Formula  Symmetry  Functional  Density of states within about 0.4 eV of the Fermi energy [states/eV per atom]  Spin polarization near E_F [%]  Largest single-site spin moment (m_max) [Bohr magnetons]
EuNiGe₃  I4mm  r²SCAN  0.929  67.41  6.797